Computed values

- the reaction AlH(CH3)2* → AlH(CH3)* + CH3* on Al/Sc-terminated Al3Sc(111) precovered with 4.3 N(CH3)2 per nm², 1.16 nm² cell: r2SCAN+rVV10//rev-vdW-DF2 (remark: the same calculation in rev-vdW-DF2 missed its lab check on clean surfaces' barriers; the layer rearranges into a higher form than its reference, and a lower one may exist; the barrier may be far too high, as the path may not begin at the reactant's lowest pose; the surface itself rearranges) Ea,rev (from separately adsorbed products) 1.38 eV
- ordered In0.25Al0.75As in P-43m, interstitial Ti, ordered phase of the alloy: HSE06 (remark: a lower state may be missing; a charge may not be stable; a further charge may be stable; this method missed its lab check) most positive stable charge 3 e
- amorphous In-Zn mixed oxide with a molar In-to-Zn ratio of 1:3, O atom (bonded to 4 Zn; 3.49 Å from the defect) at interstitial H (charge -1; as a hydroxyl; nearest metals Zn at 2.5 Å, Zn at 2.6 Å, Zn at 2.7 Å, Zn at 2.7 Å and In at 2.9 Å): LAK on r2SCAN geometries (remark: such values missed their lab check; a learned potential made the glass; it may ionize in a larger cell; metals trap two of the electrons, and in HSE06 such forms are almost never as stable as charge +1; includes a lasting rearrangement of the glass) nuclear quadrupole coupling constant C_Q of ¹⁷O 1.68 MHz
- Ge dangling bond (backed by two Si and one Ge) with added NH2 near the interface of SiO2 on relaxed Si0.25Ge0.75(001), located in Si0.25Ge0.75, interface 1 at a distance of 1.4 Å: HSE06 (remark: one site in one model; the site was built around H, so may be tight; a lower structure may be missing; the passivant also bonds to other atoms; its depth differs with its charge; not checked against measurements) passivation energy with atoms taken from or released to N2 and H2 molecules, EF at mid-gap of Si0.25Ge0.75 (negative exothermic) -1.22 eV, energy of passivation by NH3 with release of 1/2 H2 (exothermic if negative), Fermi level at mid-gap of Si0.25Ge0.75 -0.10 eV
- clean β-Si3N4(10-10) surface, C atom (in C3H9Si; bonded to 3 H and Si; C-Si 1.86 Å; one of 2 alike) of reacted SiMe3Cl (split into C3H9Si (on N) and Cl (on Si)), at a coverage of 0.76/nm²: r2SCAN ΔSCF on r2SCAN+rVV10 geometries (remark: not checked against measurements; other products may be lower) C 1s CLS (ref.: C bonded to 3 H and 1 Si in gas-phase TMSCl) -1.22 eV, initial-state term of the C 1s BE shift, ref. C bonded to 3 H and Si in gaseous SiMe3Cl -0.06 eV, ΔEFS, final-state part of the C 1s CLS referenced to C bound to 3 H and Si in gaseous (CH3)3SiCl -1.16 eV
- hydroxylated wz-ZnO(10-10) surface bearing 3.0 terminal and 3.0 bridging OH plus 3.0 H2O per nm², reaction O-H* + ZnEt2 → O-ZnEt* + C2H6 (first ligand exchange), 1.34 nm² slab cell: transition-state theory on r2SCAN+rVV10 (remark: this method missed its lab check on barriers) log10(k/s⁻¹) from the adsorbed state at 100 °C 7.9, log10(k/s⁻¹) from the adsorbed state at 200 °C 9.1, log10(k/s⁻¹) from the adsorbed state at 300 °C 9.8, log10(k/s⁻¹) from the adsorbed state at 400 °C 10.4
- amorphous In-Zn mixed oxide with a molar In-to-Zn ratio of 2:1, O atom (bonded to 2 In and 1 Zn; to 2 In and 2 Zn without the defect; 3.45 Å from the defect) at interstitial H (charge -1; as H on metal; nearest metals In at 2.0 Å, In at 2.1 Å, In at 2.8 Å, In at 3.0 Å and Zn at 3.0 Å): LAK on r2SCAN geometries (remark: such values missed their lab check; a learned potential made the glass; usually not the lowest form at this charge; includes a lasting rearrangement of the glass) nuclear quadrupole coupling constant C_Q of ¹⁷O 3.02 MHz
- amorphous Ga-Zn mixed oxide with a molar Ga-to-Zn ratio of 1:1, O atom (bonded to 2 Ga and 1 Zn; 3.23 Å from the defect) at an O vacancy holding one H (charge -1; as H on metal; the missing O was bonded to 2 Ga and 1 Zn; nearest metals Ga at 1.9 Å, Zn at 2.1 Å, Ga at 2.6 Å, Zn at 3.0 Å and Zn at 3.1 Å): HSE06 on r2SCAN geometries (remark: such values missed their lab check; a learned potential made the glass; metals trap two of the electrons) nuclear quadrupole coupling constant C_Q of ¹⁷O 4.74 MHz
- (110) SrTiO3/SrZrO3 perovskite SL, m = 1, n = 3 alternating cation planes, zero-stress cell, space group P21, pseudocubic axes with a ≤ b, one domain, 0 K, fixed strain: LDA (remark: not checked against measurements; the cell is polar, so this may be a frozen ferroelectric's response; omits the quantum motion that keeps real SrTiO3 non-polar) lowest principal value of the static dielectric constant κ 30.9, middle eigenvalue of the static dielectric tensor 37.8, highest principal value of the static permittivity tensor 43.1
- Pd in place of one Mo atom in the top plane of the Mo(100) surface: BEEF-vdW on rescaled rev-vdW-DF2 geometries (remark: the same calculation in rev-vdW-DF2 missed its lab check on pure metals) energy to replace one molybdenum atom with palladium using the elemental solids as reservoirs -1.26 eV, segregation energy E_seg with respect to the same type of site at a depth of 4.6 Å (negative if this site is favoured) -2.15 eV
- 4H-silicon carbide in P63mc, complex formed by a vanadium-on-Si substitution and a F-on-C substitution, most stable geometry for each charge state: DD-r2SCAN (remark: not checked against measurements) lowest eigenvalue of the elastic dipole tensor in charge state 0 (positive for lattice expansion) -1.3 eV, intermediate eigenvalue of the elastic dipole tensor in charge state 0 (positive for lattice expansion) 12.0 eV, maximum eigenvalue of the elastic dipole tensor Pij for q = 0 (positive = expansive) 30.2 eV
- ZrSiO4 in I41/amd, F on O's site next to a vacancy of Si, charge 0, spin 1/2, about Cs symmetry, nucleus: Si with 4 O at 1.62 to 1.63 Å, 3.38 Å from the atom with the most spin: DD-PBE0 on HSE06 geometries Voronoi atomic spin population ρ 0.000 electrons
- monoclinic hafnia in P21/c, complex formed by a S-on-O substitution and a Mg-on-Hf substitution, charge -1, spin 1/2, on the O site with 3 Hf at a mean 2.08 Å, about C1 symmetry, nucleus: Hf with 6 O at 2.09 to 2.22 Å and 1 S at 2.47 Å, 2.47 Å from the atom with the most spin: DD-PBE0 on HSE06 geometries (remark: this charge is never the stable one) Voronoi atomic spin population ρ 0.002 electrons
- Si(001)–HfO2 interface, O atom (bonded to 3 Hf at 1.96 to 2.20 Å; 4.5 Å from the defect's centre; 2.2 Å into the amorphous HfO2 from the interface) at an O vacancy (charge 0; 2.7 Å into the amorphous HfO2 from the interface) in a stack: HSE06 (remark: one small model of the interface) ground-state intrinsic atomic orbital (IAO) charge on the oxygen atom -0.72 e
- corundum (aluminum oxide), complex formed by a F-on-O substitution and a Cl-on-O substitution, charge +1, spin 1/2, about C1 symmetry, nucleus: F with 2 Al at 1.77 to 1.81 Å, part of the defect, 2.51 Å from the atom with the most spin: DD-PBE0 on HSE06 geometries (remark: this charge is never the stable one) isotropic ¹⁹F hyperfine coupling constant 1526 MHz, ¹⁹F dipolar hyperfine coupling T (A∥ = A_iso + 2T) 112 MHz, Voronoi atomic spin population ρ 0.150 electrons
- Hf(NMe2)4 adsorbed on GaAs(100)-(2×2), ending in As dimers with one H each, coverage 0.78 per nm², intact: HSE06-D3//r2SCAN+rVV10 (remark: not checked against measurements) ΔE_ads (negative means binding) -1.16 eV
- CH2OH/Rh(111) (methylcyclopentadienyl precoverage 1.9 nm⁻²), simulation cell of 1.57 nm² in the surface plane: optB88-vdW//rev-vdW-DF2 (remark: the same calculation in rev-vdW-DF2 missed its lab check on clean surfaces; the clean surface's cell may differ in width) change in adsorbate binding energy from the clean surface (positive = weakened, negative = strengthened) 0.09 eV
- amorphous In-Ga-Zn oxide (In:Ga:Zn = 1:1:2), Zn atom (bonded to 4 O; 3.72 Å from the defect) at an O vacancy holding one H (charge -1; as H on metal; the missing O was bonded to 2 In and 2 Zn; nearest metals Zn at 1.9 Å, In at 2.1 Å, Zn at 2.7 Å, In at 3.0 Å and Ga at 3.2 Å): LAK on r2SCAN geometries (remark: such values missed their lab check; a learned potential made the glass; metals trap two of the electrons, and in HSE06 such forms are almost never as stable as charge +1) ⁶⁷Zn NQCC (C_Q) -20.5 MHz
- O interstitial near the amorphous HfO2/amorphous InGa3Zn2O8 interface, 0.2 Å from interface 1 inside amorphous InGa3Zn2O8, coordinated by 1 Hf + 1 O + 1 Zn in the 0 charge state and by 1 Hf + 1 In + 1 Zn in the -2 state: HSE06 (remark: one site in one model) total spin magnetic moment (q = -1) 1 μB, shortest bond length of the O atom, to Hf, charge state -1 2.198 Å, net atomic charge on the O atom from IAO population analysis, charge state -1 -0.49 e, largest local magnetic moment by Hirshfeld analysis, on O, charge state -1 0.85 μB
- (101) surface of α-cristobalite SiO2 with 4.9 Q³ silanols per nm², reaction Ge-O-H* + Ti(OMe)4 → Ge-O-Ti(OMe)3* + MeOH (next cycle's ligand exchange; following O-H* + GeCl4 → O-GeCl3* + HCl and then O-GeCl3* + H2O → O-GeCl2(OH)* + HCl and then O-GeCl2(OH)* + H2O → O-GeCl(OH)2* + HCl and then O-GeCl(OH)2* + H2O → O-Ge(OH)3* + HCl; the grafted Ge is bonded to one O of the surface), periodic cell with a 1.63 nm² cross section: r2SCAN+rVV10 (remark: not checked against measurements) adsorption energy E_ads of the reactant (negative = exothermic) -1.59 eV, reaction energy after byproduct desorption, relative to the separated reactants -0.74 eV, ΔE from infinitely separated reactants to infinitely separated products for the best of the sites tested -0.83 eV, ΔE_rxn from separated reactants to products still adsorbed on the surface -1.51 eV, energy required to desorb the gaseous product 0.77 eV
- GaF3(01-12) at its sixfold site, reaction Ga(Me2amd)2* + F* + H(Me2amd)(g) → Ga(Me2amd)3* + HF(g) (Me2amd = N,N'-dimethylacetamidinate) at a top Ga atom (originally bonded to 6 F), 2.01 nm² cell: rev-vdW-DF2//r2SCAN+rVV10 (remark: not checked against measurements; a state may be metastable) reaction energy ΔE for taking up the ligand 1.00 eV
- clean GaN(10-10), C atom (bonded to O and Co) of intact adsorbed CoCp(CO)2, at a coverage of 1.01/nm²: HSE06 ΔSCF on r2SCAN+rVV10 geometries (remark: not checked against measurements; less sure, as electrons probably drifted into a level that the hole pulls down) core-level C 1s binding-energy shift (relative to C bonded to O and Co in gaseous CoCp(CO)2) -0.84 eV
- amorphous Ta2O5 with a surface OH concentration of 4.7 per nm², reaction O-Zr(C5H5)(NMe2)2* + H2O → O-Zr(C5H5)(NMe2)(OH)* + HNMe2 (co-reactant's ligand exchange; following O-H* + ZrCp(NMe2)3 → O-Zr(C5H5)(NMe2)2* + HNMe2; the grafted Zr is bonded to one O of the surface; one surface proton has also moved), 1.27 nm² slab cell: HSE06-D3(BJ)//r2SCAN+rVV10 (remark: not checked against measurements; one patch of a glass that a learned potential made; other bonds change too; the starting surface has a lower form) net reaction energy including product desorption, from separated reactants to separated products -1.62 eV, reaction energy to the adsorbed product state, referenced to the separated reactants, before desorption -2.34 eV, ΔE_des of the gaseous product 0.73 eV
- atomistic model 3 of SiO2 on the (001) surface of silicon, O atom (bonded to 2 Si at 1.61 to 1.67 Å with an angle of 134°; 3.0 Å from the defect's centre; 1.4 Å into the amorphous SiO2 from the interface) at a Si dangling bond (backed by three Si, a centre of the Pb family) with B in place of the Si (charge -1; spin moment 1 μB; 1.1 Å into the Si from the interface) in a stack: r2SCAN ΔSCF on HSE06 geometries (remark: atoms' shifts narrowly missed their lab check; one small model of the interface; the mean of any spin-split line) O 1s CLS vs. the same atom with the defect absent -0.61 eV
- O vacancy with added N near the interface of SiO2 on the polar faces of 4H-SiC, 0.7 Å from interface 2 on the amorphous SiO2 side, C-face (000-1) 4H-SiC/SiO2 interface: HSE06 (remark: one site in one model; shallow levels aren't counted) favored charge state with the Fermi energy at the 4H-SiC VBM 1 e, stable defect charge in the n-type limit (EF = E_CBM) of 4H-SiC -1 e
- wurtzite Zn0.67Mg0.33O with 2.08% of the anions replaced by Se, unstressed, one Zn32Mg16O47Se SQS, uniform polarity inversion across the flat-layer hexagonal state: r2SCAN+rVV10 average displacement of the anions with respect to the cations 1.197 Å, path-averaged effective charge of an anion -1.99 e
- gaseous NiMe2(tmeda), name: dimethyl(tetramethylethylenediamine)nickel: binary-encounter-Bethe (BEB) theory on G0W0 levels//ωB97X-D3(BJ) (remark: not checked against measurements) σ_max (total electron-impact ionization) 35.5 Å², electron energy at the peak of the ionisation cross section 78 eV
- ordered Hf0.5Zr0.5O2 in Pc, complex formed by an O vacancy defect and a La-on-Hf substitution, polar orthorhombic phase, Hf and Zr in alternate (001) planes, charge -3, on the O site with 2 Hf at 2.04 to 2.13 Å and 1 Zr at 2.17 Å, atom: O with 2 Zr at 2.09 to 2.24 Å, 1 Hf at 2.14 Å and 1 La at 2.52 Å, 2.5 Å from the defect: HSE06 ΔSCF on r2SCAN geometries (remark: such values missed their lab check) O 1s XPS chemical shift vs. the equivalent site in the defect-free crystal -0.82 eV, O 1s XPS chemical shift vs. the mean of all oxygen sites in the defect-free crystal -0.58 eV
- Ru2Al3 in I4/mmm, Bi migration by the vacancy mechanism, on Al's site, paired with a vacancy of Al: r2SCAN net Bader charge of the Bi atom in the transition state -0.30 e, Bi magnetic moment at the saddle point 0 μB, saddle-point relaxation volume 6.0 Å³, shortest Bi-Ru interatomic distance at the saddle point 2.62 Å, shortest Bi-Al interatomic distance at the saddle point 2.69 Å
- bulk AlAs (F-43m) in which 3.12% of the arsenic sites are occupied by carbon (impurity density 6.8×10²⁰ cm⁻³), periodic neutral impurities, r2SCAN lattice of the undoped host, spin-orbit coupling neglected: LAK on r2SCAN geometries (remark: not checked against measurements) depth of EF below the valence-band edge for rigid undoped-host bands with the same hole count 0.146 eV, electronic density of states at EF from the undoped band structure, held rigid with the same number of valence band holes 6.9e+21 per eV per cm³
- Pca2₁ Hf0.5Zr0.5O2 with 6.25% Mg on cation sites, compensated by vacancies on 3.12% of O sites, (111) thin film under -2% epitaxial strain, equal biaxial, one Hf15Zr15Mg2O62 SQS supercell, single-domain, Cartesian 1 along the longest lattice vector of the polar cell, 3 along +P with fluorite as the zero of polarization: r2SCAN (remark: not checked against measurements) 33 component of the piezoelectric stress tensor e -1.08 C/m2, 31 component of the piezoelectric stress tensor e -0.62 C/m2, 32 component of the piezoelectric stress tensor e -1.25 C/m2, 15 component of the piezoelectric stress tensor e -0.04 C/m2, 24 component of the piezoelectric stress tensor e 0.74 C/m2
- bixbyite indium(III) oxide, complex formed by an In vacancy defect and a Ga-on-In substitution, defect charge -1, In site with CN = 6, host d(In–O) = 2.13–2.23 Å: r2SCAN Bader charge on a single In atom at 4.6 Å from the defect centre 1.95 e, Bader charge on a single In atom at 5.1 Å from the defect centre 1.89 e